DFT results

MgSrCaFeO$_6$ in F$\bar{4}$3m by SCAN → total magnetic moment per atom 0.40 μB per atom
intermetallic RhPd$_3$ in Pmmm by PBEsol+DMFT → largest paramagnetic-state d-shell local moment at long times 0.384 Bohr magnetons, maximum instantaneous local moment of a d shell 1.325 Bohr magnetons, quasi-particle mass in units of the bare band mass 1.316
tin gallium fluoride SnGaF$_5$ in Immm by DFT-r2SCAN → enthalpy of formation -2.63 eV/atom
intermetallic TaNb$_4$W$_5$ in P4/mmm by LAK → calculated bandgap 0.00 eV
cesium yttrium manganese chloride CsYMnCl$_6$ in P$\bar{3}$1m by DFT (LDA) (remark: doubtful: it includes the strain energy of another functional's geometry) → enthalpy of formation -1.87 eV/atom
Ge3Si3C2 in Pm, +1.5% biaxial strain in the (001) plane, other dimensions held by DFT-PBEsol → calculated bandgap 0.00 eV
intermetallic TaAl in Pm$\bar{3}$m by EAM (force field) → volume per atom 18.1 Å³ per atom
Ba2WCuO6 in I4/mmm, +1% biaxial strain in the (001) plane by DFT-r2SCAN → highest spin moment of any atom 0.695 Bohr magnetons, E(ε) − E(0) 1.973 meV per atom, mean in-plane stress σ$_∥$ (positive = tensile) 2.395 GPa